Computed values

At the RPBE level, YGaAlN₃ (space group No. 44) shows a conduction-band effective mass of 0.17 m0.